Calculations on W<sub>i</sub> in cubic diamond (C) (neutral point defects, number density 1·10²⁰ cm⁻³) with PBEsol (partly with r²SCAN force constants) + T-matrix and Boltzmann transport (remark: the same calculation in r2SCAN missed its lab check; from a small supercell, whose images affect the defect strongly) yield a lattice thermal conductivity at 300 K (free paths limited by boundaries to 20 nm) of 58.0 W/(m K), a lattice thermal conductivity at 300 K (free paths limited by boundaries to 100 nm) of 139 W/(m K) and a lattice thermal conductivity at 300 K (free paths limited by boundaries to 1000 nm) of 228 W/(m K).